Crystal & Symmetry & Case & Theory & Remark & Highest zone-center phonon frequency [cm-1] \\
\hline
tetragonal intermetallic CdNbPd$_{2}$ & P4/mmm, tetragonal & - & DFT-PBEsol & without LO-TO splitting & 223 \\
orthorhombic Ga$_{4}$NAs$_{3}$ & Pmm2, orthorhombic & on the lattice of Ga4NP3 & DFT-HSE06 & without LO-TO splitting & 607 \\
O1-NiO$_{2}$ & - & - & r²SCAN+D3(BJ) & without LO-TO splitting & 683 \\
monoclinic ScBiSb$_{2}$Se$_{2}$Te$_{4}$ & Pm, monoclinic & - & PET-MAD-S 1.6+D3(BJ) (machine-learned potential) & without LO-TO splitting & 226 \\